Simulation summary

VTiSi2 in Cmmm, Hf substituting for V, 1 in 8 | r²SCAN | length of lattice vector a 3.508 Å | unit-cell parameter b 4.271 Å | cell length c 7.441 Å | mean dopant-site bond length (CN = 12) 2.783 Å | volume change per atom 2.485 %
Al4P3As in Cm, (010) surface, 7.8 Å film | PET-MAD-S 1.6 (machine-learned potential) | surface energy 0.9 J/m²
Cu2Sb in P4/nmm, (001) surface, 18.4 Å film | PBEsol (remark: doubtful) | D(E) averaged from about 0.2 eV below to about 0.2 eV above E_F 0.381 states/eV per atom
tetragonal As2Ni4Zr in P42/mnm, point defect Al(Ni), 12.5% Al doping | r²SCAN | D(E) averaged from about 0.4 eV below to about 0.4 eV above E_F 0.533 states/eV per atom
cubic Cl6KRbW in F-43m | r²SCAN | computed bandgap energy 0.0 eV
monoclinic Al2GaLi3O6 in C2/m | PBE | orientationally averaged effective hole mass (harmonic average) 1.374 mₑ | Hill-averaged shear modulus G_H 87.72 GPa | Hill-averaged Young's modulus 216.4 GPa | ω_max(Γ) of the simulation cell 647.9 cm^-1 | mixing energy relative to LiAlO2 and LiGaO2 in the R-3m structure 7.805 meV atom⁻¹
rhombohedral BaPb3(0001) in R-3m, film 5.7 angstroms in thickness | PBEsol | D(E) averaged from about 0.2 eV below to about 0.2 eV above E_F 0.461 states/eV per atom
orthorhombic As2Ba2Pb in Cmc21 | PBEsol | Hill-averaged shear modulus G_H 15.65 GPa | Hill-averaged Young's modulus 40.53 GPa